With r2SCAN, we obtain for CaCu4P3 (#123) a real part ε1 of the complex permittivity for 633 nm light of 6.7 and an imaginary part of the relative permittivity at 633 nm of 8.3.
Calculations on IrAu2Sn6 (#71) with r2SCAN yield a real part ε1 of the complex permittivity for 633 nm light of -13 and an imaginary part of the relative permittivity at 633 nm of 26.
Calculations on YNi4Ge (#65) with r2SCAN yield a real part ε1 of the complex permittivity for 633 nm light of -8.4 and an imaginary part of the relative permittivity at 633 nm of 17.
Calculations on SrAgIn (#44) with r2SCAN yield a real part ε1 of the complex permittivity for 633 nm light of -7.3 and an imaginary part of the relative permittivity at 633 nm of 21.
With r2SCAN, we obtain for Sr2Pd3GaSn4 (#115) a real part ε1 of the complex permittivity for 633 nm light of -8.7 and an imaginary part of the relative permittivity at 633 nm of 15.
With r2SCAN, we obtain for Ti2MnCoPt2Ga2 (P-4m2) a real part ε1 of the complex permittivity for 633 nm light of 10 and an imaginary part of the relative permittivity at 633 nm of 19.
With r2SCAN, we obtain for Ba3Cu4P4 (#164) a real part ε1 of the complex permittivity for 633 nm light of 4.8 and an imaginary part of the relative permittivity at 633 nm of 7.1.
Calculations on La2Cu7In3 (#10) with r2SCAN yield a real part ε1 of the complex permittivity for 633 nm light of -5.4 and an imaginary part of the relative permittivity at 633 nm of 14.
With r2SCAN, we obtain for ScPtAl (Pnma) a real part ε1 of the complex permittivity for 633 nm light of -0.27 and an imaginary part of the relative permittivity at 633 nm of 16.
With r2SCAN, we obtain for Y2Pd9Sn (#123) a real part ε1 of the complex permittivity for 633 nm light of 4.8 and an imaginary part of the relative permittivity at 633 nm of 23.
With r2SCAN, we obtain for Ca3Pd7As4 (#12) a real part ε1 of the complex permittivity for 633 nm light of 1.4 and an imaginary part of the relative permittivity at 633 nm of 14.
Calculations on MgPd4Zn2Sn (#123) with r2SCAN yield a real part ε1 of the complex permittivity for 633 nm light of -7.6 and an imaginary part of the relative permittivity at 633 nm of 4.9.